1. MgPd3Au3 [P63/m]: rMS-RPBEl DOS near E_F (about ±0.4 eV) 0.350 states/eV per atom
2. V2Nb2C3Si [P3m1], substitutional Ta impurity at the vanadium site (Ta_V) (site 3 of 4), 25% Ta: r2SCAN+rVV10 DOS near E_F (about ±0.4 eV) 0.471 states/eV per atom
3. Ca2Pd2Si [Fdd2], Hf substituting for Ca, 1 in 12: PBEsol DOS near E_F (about ±0.4 eV) 0.507 states/eV per atom
4. hP12-WB2 [P63/mmc], Ga substituting for B (site 1 of 3), 3.12% Ga: PBEsol DOS near E_F (about ±0.4 eV) 0.273 states/eV per atom